MnRh2Ga in Fm-3m, (110) slab, 4.2 Å film
functional: hybrid DFT (HSE06)
spin polarization P close to the Fermi level: -28.37 %
largest local spin magnetic moment μ_spin: 4.389 Bohr magnetons

L12 Ni3Si, Na on the Si site (NaSi), 1 in 8
functional: r2SCAN-L
spin polarization P close to the Fermi level: -18.18 %
largest local spin magnetic moment μ_spin: 0.142 Bohr magnetons

MnAu2Sn6 in Immm, (001) slab, 14.3 Å film
functional: DFT (r2SCAN)
spin polarization P close to the Fermi level: -8.09 %
largest local spin magnetic moment μ_spin: 3.212 Bohr magnetons

CrCu8 in I4/mmm, (001) slab, 5.4 Å film
functional: DFT-PBEsol
spin polarization P close to the Fermi level: -1.79 %
largest local spin magnetic moment μ_spin: 3.663 Bohr magnetons

L21 FeCo2Ge
functional: BLYP
remark: doubtful
spin polarization P close to the Fermi level: -67.14 %

V3Mn2Al2 in R-3m, neutral V vacancy (4-fold site), 28-atom cell
functional: DFT (r2SCAN)
remark: doubtful: the cells may be in different spin or electronic states, so their differences needn't come from the stated change
spin polarization P close to the Fermi level: -0.47 %
total spin magnetic moment of the cell: 11.15 Bohr magnetons

Pd2NiF8 in C2/m, (100) slab, 8.9 Å film
functional: WC
remark: not the ground state; doubtful
spin polarization P close to the Fermi level: -30.07 %

NaCl-type GdP, (110) slab, 10.0 Å film
functional: hybrid DFT (HSE06)
remark: doubtful
spin polarization P close to the Fermi level: 42.79 %

Ag2MnAlS4 in I-4
functional: r2SCAN+rVV10
spin polarization P close to the Fermi level: 91.68 %
largest local spin magnetic moment μ_spin: 4.011 Bohr magnetons

TiVO4 in Pmma, (100) slab, 7.6 Å film
functional: hybrid DFT (HSE06)
spin polarization P close to the Fermi level: 100 %

La3Zn2 in I4/mmm, Gd on the La site (GdLa) (13-fold site), 1 in 15
functional: DFT (r2SCAN)
spin polarization P close to the Fermi level: 2.79 %
total spin magnetic moment of the cell: 7.253 Bohr magnetons
largest local spin magnetic moment μ_spin: 7.582 Bohr magnetons

Ba2TiRuO6 in Cmmm, K on the Ba site (KBa), 1 in 6
functional: hybrid DFT (HSE06)
spin polarization P close to the Fermi level: -99.82 %
total spin magnetic moment of the cell: 7 Bohr magnetons
largest local spin magnetic moment μ_spin: 1.486 Bohr magnetons